Computed values

Compound; Space group; Theory; Heat of formation [eV/atom]
CdNi₂TeO₆; #146; r2SCAN+U; -1.3